When rocksalt GaP (Fm-3m, No. 225) is calculated with r²SCAN, the near-Fermi-level density of states (DOS, window half-width ≈ 0.2 eV) is 0.502 states/eV per atom and the mean Fermi velocity ⟨vF⟩ is 8.153 10⁵ m/s. We ran r2SCAN+rVV10 on Ti2TaNbN4 (P2/m, No. 10) (under +3.6% shear between [001] and [010]) and found that its near-Fermi-level density of states (DOS, window half-width ≈ 0.2 eV) is 0.420 states/eV per atom, its strain energy per atom is 6.840 meV atom⁻¹ and its τ_shear is 6.112 GPa.